Compound & Space group & System & Functional & Mean lattice thermal conductivity at 300 K by the Boltzmann equation in r2SCAN, with one element's mass changed [W/(m K)] & Lattice thermal conductivity in its best direction at 300 K by the Boltzmann equation in r2SCAN, with one element's mass changed [W/(m K)] & Lattice thermal conductivity in its worst direction at 300 K by the Boltzmann equation in r2SCAN, with one element's mass changed [W/(m K)] & Ratio of the best direction's lattice thermal conductivity to the worst's at 300 K by the Boltzmann equation in r2SCAN, with one element's mass changed & Mean lattice thermal conductivity with one isotope of each element at 300 K by the Boltzmann equation in r2SCAN, with one element's mass changed [W/(m K)] & Mean width of the phonons, as a share of their frequency, at 300 K by the Boltzmann equation in r2SCAN, with one element's mass changed [%] \\
\hline
cubic NiGeS & P2_13 & temperature: 300, mass of: Ni, mass: 106.4 & Boltzmann equation in r2SCAN+rVV10, with Ni's mass set to 106.4 & 21.00 & 21.00 & 21.00 & 1.00 & 22.39 & 0.40 \\
trigonal CeLi2P2 & P-3m1 & temperature: 300, grain: 50, mass of: Ce, mass: 232.0 & Boltzmann equation in r2SCAN+rVV10, with Ce's mass set to 232 & 9.23 & 10.75 & 6.20 & 1.74 & 9.30 & 1.33 \\